Computed values

wurtzite GaN, Y replacing Ga, neutral defect, directionally averaged | r2SCAN + T-matrix and Boltzmann transport (remark: this method missed its lab check) | defect density threshold for 10% suppression of κ_ph at room temperature 6.7e+18 cm^-3 | defect density threshold for 50% suppression of κ_ph at room temperature 1.1e+20 cm^-3
cubic GaAs, H interstitial defect, defects of charge -1, ignoring scattering from mobile carriers | PBEsol (partly with r2SCAN force constants) + T-matrix and Boltzmann transport (remark: the same calculation in r2SCAN missed its lab check on dopants that give free carriers; the defect's scattering is probably a little low; from a small supercell, whose images affect the defect strongly) | defect density threshold for 10% suppression of κ_ph at room temperature 6.5e+18 cm^-3 | defect density threshold for 50% suppression of κ_ph at room temperature 1.4e+20 cm^-3
zinc blende AlAs (F-43m, cubic), S replacing As, defects of charge +1, ignoring scattering from mobile carriers | PBEsol (partly with r2SCAN force constants) + T-matrix and Boltzmann transport (remark: the same calculation in r2SCAN missed its lab check on dopants that give free carriers; the defect's scattering is probably a little low) | defect density threshold for 10% suppression of κ_ph at room temperature 1.9e+19 cm^-3 | defect density threshold for 50% suppression of κ_ph at room temperature 3.3e+20 cm^-3
β-Si3N4, C replacing Si, -2 charge state, C relaxed off-center, excluding scattering by free carriers, orientationally averaged | r2SCAN + T-matrix and Boltzmann transport (remark: this method missed its lab check on dopants that give free carriers; the defect's scattering is probably a little low; this method makes the pure crystal's conductivity far too high; a defect's relative effect may be much too large) | defect density threshold for 10% suppression of κ_ph at room temperature 8.9e+18 cm^-3 | defect density threshold for 50% suppression of κ_ph at room temperature 1.4e+20 cm^-3
diamond cubic Si (Fd-3m), interstitial Fe, neutral, 2 unpaired electrons | PBEsol (partly with r2SCAN force constants) + T-matrix and Boltzmann transport (remark: the same calculation in r2SCAN missed its lab check; leaves out scattering by the defect's spin or reorientation; from a small supercell, whose images affect the defect strongly) | defect density threshold for 10% suppression of κ_ph at room temperature 9.1e+18 cm^-3 | defect density threshold for 50% suppression of κ_ph at room temperature 1.8e+20 cm^-3
GaInZnO4 (R3m, rhombohedral), P replacing O, orientationally averaged, ordered configuration, Ga3Zn1-coordinated O site, defect charge +1, P displaced off-site on relaxation, scattering by free carriers not included | HSE06 (partly with r2SCAN force constants) + T-matrix and Boltzmann transport (remark: the same calculation in r2SCAN missed its lab check on dopants that give free carriers; the defect's scattering is probably a little low; the real, disordered material conducts heat much less well) | defect density threshold for 10% suppression of κ_ph at room temperature 2.3e+19 cm^-3 | defect density threshold for 50% suppression of κ_ph at room temperature 4.4e+20 cm^-3
zinc blende BP, S replacing P, defects of charge +1, ignoring scattering from mobile carriers | HSE06 (partly with r2SCAN force constants) + T-matrix and Boltzmann transport (remark: the same calculation in r2SCAN missed its lab check on dopants that give free carriers) | defect density threshold for 10% suppression of κ_ph at room temperature 2.4e+20 cm^-3
MgO (Fm-3m), interstitial Ni, neutral | r2SCAN + T-matrix and Boltzmann transport (remark: this method missed its lab check; rough, as an atom is too loosely held to be harmonic) | defect density threshold for 10% suppression of κ_ph at room temperature 1.2e+19 cm^-3 | defect density threshold for 50% suppression of κ_ph at room temperature 1.5e+20 cm^-3